Calculated properties

monoclinic hafnium dioxide [P2_1/c], Ca–C defect pair (Ca(Hf)–C(O)), most stable configuration of each charge state by r2SCAN meta-GGA (remark: the pair may not be bound; the supercell may bias an open shell's anisotropy; not checked against measurements) => strain derivative of the defect formation energy, dE_f/dε, for biaxial tension in the (001) plane, q = -3, EF at the VBM -347 meV/%, first derivative of the defect formation energy with respect to tensile strain, [100] uniaxial stress, q = -3, Fermi level pinned at the top of the valence band -200 meV/%
α-quartz SiO2 [P3221], Ga on Si's site next to interstitial Cu, in its lowest form at each charge by DD-r2SCAN (remark: the supercell may bias an open shell's anisotropy; not checked against measurements) => strain derivative of the defect formation energy, dE_f/dε, for biaxial tension in the (001) plane, q = +1, EF at the VBM -98 meV/%, strain derivative of the defect formation energy for uniaxial stress along [100] (tensile strain positive), charge state +1, EF at the VBM, minimum over defect orientations -91 meV/%, strain coefficient of the formation energy (tension positive) for uniaxial loading along [100] with free lateral relaxation, most positive over orientations, charge +1, Fermi level at EV -16 meV/%
MgO [Fm-3m], Ni on Mg's site, in its lowest form at each charge by r2SCAN meta-GGA (remark: the supercell may bias an open shell's anisotropy; not checked against measurements) => biaxial strain coefficient of the defect formation energy ((001) plane, tensile positive), lowest value over all orientations, charge state +1, Fermi energy at the valence-band edge 3 meV/%, max. slope of formation energy vs. (001) biaxial tensile strain across orientational variants of the defect, q = +1, EF = VBM 67 meV/%, strain derivative of the defect formation energy for uniaxial stress along [110] (tensile strain positive), charge state +1, EF at the VBM, minimum over defect orientations 2 meV/%, strain coefficient of the formation energy (tension positive) for uniaxial loading along [110] with free lateral relaxation, most positive over orientations, charge +1, Fermi level at EV 32 meV/%
monoclinic zirconium oxide [P2_1/c], H–Nb defect pair (H(i)–Nb(Zr)), most stable configuration of each charge state by r2SCAN meta-GGA (remark: the supercell may bias an open shell's anisotropy; not checked against measurements) => strain derivative of the defect formation energy, dE_f/dε, for biaxial tension in the (001) plane, q = -1, EF at the VBM -82 meV/%, first derivative of the defect formation energy with respect to tensile strain, [100] uniaxial stress, q = -1, Fermi level pinned at the top of the valence band -59 meV/%